Calculated properties

HSE06 predicts that the (11$\bar{2}$0) facet of KClF$_2$ in R$\bar{3}$m (slab thickness = 6.5 Å) has a nearest-neighbor distance averaged over all atoms of 2.038 angstrom, a slab thickness d between the centres of the outermost atoms of 4.185 angstrom and a min. internuclear distance of 1.843 angstrom. r2SCAN predicts that the (11$\bar{2}$0) facet of AgAuMgSr in R3m (slab thickness = 9.4 Å) has a nearest-neighbor distance averaged over all atoms of 2.852 angstrom, a slab thickness d between the centres of the outermost atoms of 7.027 angstrom and a min. internuclear distance of 2.666 angstrom. r2SCAN predicts that the (110) facet of ScLa$_4$Mg$_3$ in P4/mmm (slab thickness = 11.0 Å) has a nearest-neighbor distance averaged over all atoms of 3.312 angstrom, a slab thickness d between the centres of the outermost atoms of 8.726 angstrom and a min. internuclear distance of 3.165 angstrom. r2SCAN gives the (110) facet of Y$_4$Mg$_5$Ca in P4/mmm (slab thickness = 10.7 Å) a nearest-neighbor distance averaged over all atoms of 3.247 angstrom, a slab thickness d between the centres of the outermost atoms of 8.468 angstrom and a min. internuclear distance of 3.176 angstrom. r2SCAN predicts that the (100) facet of AgPd$_2$Sc$_2$ in P4/mbm (slab thickness = 3.7 Å) has a nearest-neighbor distance averaged over all atoms of 2.677 angstrom, a slab thickness d between the centres of the outermost atoms of 2.357 angstrom and a min. internuclear distance of 2.613 angstrom. r2SCAN gives the (010) facet of ZrCu$_2$Rb$_2$S$_4$ in C2/m (slab thickness = 7.6 Å) a nearest-neighbor distance averaged over all atoms of 2.494 angstrom, a slab thickness d between the centres of the outermost atoms of 6.458 angstrom and a min. internuclear distance of 2.212 angstrom. r2SCAN predicts that the (110) surface of Ti4Ag3 in I4/mmm (8.1 Å film) has a nearest-neighbor distance averaged over all atoms of 2.780 angstrom, a slab thickness d between the centres of the outermost atoms of 6.139 angstrom and a min. internuclear distance of 2.717 angstrom. PBEsol predicts that a (10$\bar{1}$0)-oriented film of Mn$_3$Zr$_3$Ge$_2$Si (approximately 11 Å thick, indexed in the ordered unit cell, with Ga on the outermost Ge sites) has a nearest-neighbor distance averaged over all atoms of 2.544 angstrom, a z$_{max}$ − z$_{min}$ of the atomic positions of 9.979 angstrom and a nearest-neighbor distance between a substituted site and the rest of the film of 2.702 angstrom. HSE06 predicts that the (010) facet of ordered In$_{0.8}$Al$_{0.2}$P$_{0.4}$Sb$_{0.6}$ in Imm2 (slab thickness = 4.4 Å) has a nearest-neighbor distance averaged over all atoms of 2.599 angstrom, a slab thickness d between the centres of the outermost atoms of 4.900 angstrom and a min. internuclear distance of 2.421 angstrom. r2SCAN predicts that the (100) facet of RuCaBN in P4/nmm (slab thickness = 3.6 Å) has a nearest-neighbor distance averaged over all atoms of 1.780 angstrom, a slab thickness d between the centres of the outermost atoms of 1.783 angstrom and a min. internuclear distance of 1.367 angstrom. r2SCAN predicts that the (11$\bar{2}$0) facet of AgLa$_2$Si$_3$ in P$\bar{6}$m2 (slab thickness = 4.2 Å) has a nearest-neighbor distance averaged over all atoms of 2.635 angstrom, a slab thickness d between the centres of the outermost atoms of 2.849 angstrom and a min. internuclear distance of 2.426 angstrom. PBEsol predicts that a (111)-oriented film of Zn$_2$Ni$_6$N (approximately 12 Å thick, indexed in the ordered unit cell, with Cu on the outermost Ni sites) has a nearest-neighbor distance averaged over all atoms of 2.015 angstrom, a z$_{max}$ − z$_{min}$ of the atomic positions of 10.56 angstrom and a nearest-neighbor distance between a substituted site and the rest of the film of 1.903 angstrom.